Zr<sub>4</sub>PbSiN<sub>2</sub> (P2/m, no. 10)
functional: DFT (PBEsol)
⟨d<sub>NN</sub>⟩ (Zr site, 3-fold coordination): 2.262 angstrom